DFT results

When Ca2Al4SeS7 (Pm) is calculated with LDA (remark: doubtful: it includes the strain energy of another functional's geometry), the E<sub>mix</sub> (ref. CaAl<sub>2</sub>Se<sub>4</sub> and CaAl<sub>2</sub>S<sub>4</sub>, both Cccm) is 4.956 meV/atom.